DFT results

crystal	symmetry	system	functional	surface formation energy of the most stable termination of the (100) facet at the upper limit of the oxygen chemical potential [J/m2]
Ti3O4	I4/mmm	face: (1 0 0), rich: O	r²SCAN	1.06